First-principles data

compound  case  functional  remark  result
amorphous TiO2 with 4.1 OH/nm²  reaction Mo(CO)6 → Mo(CO)5* + CO, surface cell area 1.46 nm², p = 10 Pa  transition-state theory on rev-vdW-DF2//r2SCAN+rVV10  this method missed its lab check on sticking probabilities; one patch of a glass that a learned potential made  common logarithm of the net per-site reaction rate in s⁻¹ at 150 °C, competition from other reactions ignored -10.2; common logarithm of the net per-site reaction rate in s⁻¹ at 250 °C, competition from other reactions ignored -8.3; common logarithm of the net per-site reaction rate in s⁻¹ at 350 °C, competition from other reactions ignored -7.0; common logarithm of the net per-site reaction rate in s⁻¹ at 450 °C, competition from other reactions ignored -6.0
regular zirconium-oxygen bond near the interface of amorphous ZrO2 on amorphous SiO2  2.1 Å into the amorphous ZrO2 from interface 1, total charge 0, reaction: Zr-O + H2O → Zr-OH + H-O  r2SCAN  one path at one site in one model; the bonds that change differ from those named; an end point may not be fully relaxed; may include a change elsewhere in the stack; more than one step, with one saddle converged; not checked against measurements  ΔE‡ (forward) 1.75 eV